DFT results

Formula; Space group; Case; Theory; Remark; Formation enthalpy [eV]
Pt2Pd7; P-62m; neutral Pt vacancy, 27-atom cell, Pd-rich; HSE06; doubtful: it includes the strain energy of another functional's geometry; 1.16
barium tin oxide (BaSnO₃); P4/mmm, no. 123; neutral O-site vacancy (V(O)) (site 1 of 2), biaxially strained by -3% in the (001) plane, supercell of 30 atoms, pure-element chemical potentials; PBEsol; -; 3.83
Zr3NbC2N2; P-6m2; neutral Zr vacancy (next to 3 C and 3 N), 32-atom cell, from the pure elements; PBEsol; -; 5.99
Ca₂RhIn₃; P6₃/mmc, no. 194; neutral Ca-site vacancy (V(Ca)), supercell size: 36 atoms, reference: pure elements; r2SCAN+SOC; doubtful: it includes the strain energy of another functional's geometry; 2.20
Ba₆RhSb₂; P31m, no. 157; neutral N interstitial (Nᵢ), supercell size: 27 atoms, reference: pure elements; r2SCAN; doubtful: it includes the strain energy of another functional's geometry; -1.65
Sb₄Se₃; R3̄m, no. 166; neutral Se-site vacancy (V(Se)) (3-fold site), 28-atom supercell, Se-rich conditions; LDA; doubtful: it includes the strain energy of another functional's geometry; 2.00
BeZnTe₂; Cm, no. 8; neutral Zn-site vacancy (V(Zn)) (site 1 of 2), supercell size: 32 atoms, reference: pure elements; MACE-MPA-0 (machine-learned potential); -; 1.83
In₂GaAl₃As₆; P31m, no. 157; neutral antisite In on the Al sublattice (In(Al)), supercell size: 36 atoms, reference: pure elements; LDA; doubtful: it includes the strain energy of another functional's geometry; 0.42
La₃Y₂LuO₉; P3m1, no. 156; neutral La-site vacancy (V(La)) (site 2 of 3), supercell size: 30 atoms, reference: pure elements; r2SCAN; -; 12.21
Ti₁₂PtIn₃; P4/mmm, no. 123; neutral Ti-site vacancy (V(Ti)) (site 2 of 5), supercell size: 32 atoms, reference: pure elements; PET-OMAD-S (machine-learned potential); -; 1.81
Sr₂PdNi₃Sn₄; P4̄m2, no. 115; neutral Sr-site vacancy (V(Sr)), supercell size: 30 atoms, reference: pure elements; LDA; doubtful: it includes the strain energy of another functional's geometry; 3.77
Ga₂Si₂O₇; C2/m, no. 12; neutral H interstitial (Hᵢ), supercell size: 33 atoms, reference: pure elements; LDA; doubtful: it includes the strain energy of another functional's geometry; 1.12
TaNbMo₂S₈; Pmm2, no. 25; neutral antisite Ta on the Mo sublattice (Ta(Mo)) (site 2 of 2), supercell size: 24 atoms, reference: pure elements; PET-OMat-S (machine-learned potential); doubtful: it includes the strain energy of another functional's geometry; -0.83
TaPt₂S₃Se₃; P3m1, no. 156; neutral antisite S on the Se sublattice (S(Se)) (site 2 of 3), supercell size: 36 atoms, reference: pure elements; r2SCAN+D3(BJ); -; -0.44
Ba2CuO2F; R-3m; neutral Ba vacancy, 42-atom cell, from the pure elements; SevenNet-0 (machine-learned potential); -; 4.80
TaW₃S₅Se₃; P1, no. 1; neutral antisite Se on the S sublattice (Se(S)) (site 2 of 5), supercell size: 24 atoms, reference: pure elements; HSE06+D3(BJ); doubtful: it includes the strain energy of another functional's geometry; 0.47
Al₇P₄As₃; Cm, no. 8; neutral antisite As on the Al sublattice (As(Al)) (site 2 of 7), supercell size: 42 atoms, reference: pure elements; r2SCAN; -; 2.98
Mg₂AuIn; P4/mmm, no. 123; neutral Au-site vacancy (V(Au)), supercell size: 32 atoms, reference: pure elements; r2SCAN+D3(BJ)+SOC; doubtful: it includes the strain energy of another functional's geometry; 1.15
KTO (KTaO₃); Cmmm, no. 65; neutral O-site vacancy (V(O)) (site 2 of 3), supercell size: 40 atoms, reference: pure elements; r2SCAN; -; 6.50
Sc₂HfPt₉; P4/mmm, no. 123; neutral Sc-site vacancy (V(Sc)), supercell size: 24 atoms, reference: pure elements; r2SCAN; -; 5.58
TiV2Cr; P4/mmm; neutral H interstitial, 32-atom cell, from the pure elements; PBEsol; -; -0.71
CdGa₂SiO₆; P3̄m1, no. 164; neutral Cd-site vacancy (V(Cd)), supercell size: 40 atoms, reference: pure elements; r2SCAN+rVV10; -; 4.71
Ag6Al; R-3; neutral Al vacancy, 28-atom cell, Al-rich; MACE-MPA-0 (machine-learned potential); -; 1.05
Fe₃PtPd₃Ni₅; Pm, no. 6; neutral antisite Fe on the Pd sublattice (Fe(Pd)) (next to 4 Fe, 3 Ni, 3 Pd and 2 Pt), supercell size: 24 atoms, reference: pure elements; HSE06; doubtful: it includes the strain energy of another functional's geometry; 0.01
Nb2BGe; P63/mmc; neutral Ge vacancy, 32-atom cell, from the pure elements; PBEsol; doubtful; 2.82
Sc₃Ni₂In₄; P6̄, no. 174; neutral Ni-site vacancy (V(Ni)) (9-fold site), supercell size: 27 atoms, reference: pure elements; SevenNet-l3i5 (machine-learned potential); -; 1.39
ordered Ge₀.₇₅Si₀.₂₅; R3m, no. 160; neutral antisite Si on the Ge sublattice (Si(Ge)) (site 3 of 6), 72-atom supercell, Ge-rich conditions; HSE06; doubtful: it includes the strain energy of another functional's geometry; -0.07
nickel(II) selenide (NiSe); P3̄m1, no. 164; neutral Se-site vacancy (V(Se)), 36-atom supercell, Ni-rich conditions; LDA; doubtful: it includes the strain energy of another functional's geometry; 2.33
Ga2Al3N4P; R3m; neutral Al vacancy (site 2 of 3), 30-atom cell, from the pure elements; mBEEF; doubtful: it includes the strain energy of another functional's geometry; 0.92
LaAg₂O₄; I4₁/a, no. 88; neutral He interstitial (Heᵢ), supercell size: 28 atoms, reference: pure elements; HSE06; doubtful: it includes the strain energy of another functional's geometry; 2.16
HfTaW2Si2; Fmm2; neutral Hf vacancy, 36-atom cell, from the pure elements; mBEEF; doubtful: it includes the strain energy of another functional's geometry; 2.71
GaB₄P₅; R3m, no. 160; neutral interstitial Ga (Gaᵢ), supercell size: 40 atoms, reference: pure elements; HSE06; doubtful: it includes the strain energy of another functional's geometry; 4.91